Compound	Space group	Functional	Enthalpy of formation [eV/atom]
AgPS3	Immm	PET-OMat-S (machine-learned potential)	-0.04